First-principles data

Ca3Ni6IrB2 [R-3m] / r²SCAN / average Bader volume per Ca atom 12.4 Å³ / average Bader volume per Ni atom 14.0 Å³ / average Bader volume per Ir atom 24.4 Å³ / average Bader volume per B atom 8.0 Å³
SrSc2Mg9 [R-3m] / r²SCAN / average Bader volume per Sr atom 23.1 Å³ / average Bader volume per Sc atom 19.7 Å³ / average Bader volume per Mg atom 20.2 Å³
SrIr2 [P63/mmc] / r²SCAN / average Bader volume per Sr atom 15.7 Å³ / average Bader volume per Ir atom 20.6 Å³
hexagonal Ge2Sb2Te5 [P-3m1, #164] / r2SCAN+rVV10 / average Bader volume per Ge atom 20.2 Å³ / average Bader volume per Sb atom 25.6 Å³ / average Bader volume per Te atom 35.5 Å³